First-principles data

freestanding Hf0.5Zr0.5O2 membrane with (101) faces and 8 cation layers, derived from the polar oIII polymorph (Pca2_1), polar axis c, Hf and Zr in alternate planes, bare / r2SCAN+rVV10 (remark: the same calculation in HSE06 missed its lab check; the k-mesh can miss a band edge) / ionisation energy (from the bulk band edge, polarization's positive face): 5.60 eV / ionisation energy (from the bulk band edge, polarization's negative face): 7.72 eV
a free-standing (111) film of 3 cation layers cut from monoclinic (P21/c) HfO2, with 4 × (O replaced by 2 F) on each face per 49 Å² cell / r2SCAN+rVV10 (remark: not checked against measurements; the k-mesh can miss a band edge) / ionisation energy (mean of both faces): 9.92 eV / electron affinity (mean of both faces): 4.90 eV / calculated band gap (counting any surface states): 5.02 eV
free-standing (101) slab of tetragonal (P42/nmc) ZrO2 with 5 cation layers, indexed on a 3.6 × 3.6 × 5.2 Å cell, with 1 × (O added as a peroxide) on each face per 45 Å² cell / one-shot HSE06 on r2SCAN+rVV10 orbitals and geometries (remark: not checked against measurements; the k-mesh can miss a band edge) / ionisation energy (mean of both faces): 7.67 eV / electron affinity (mean of both faces): 3.03 eV / calculated band gap (counting any surface states): 4.63 eV